Computed values

Within GGA-PBEsol, SrCa2LaNi (P4/mmm) is found to have a wavenumber of the lowest-lying optical phonon at the Brillouin zone centre (negative if imaginary) of 58.15 cm⁻¹.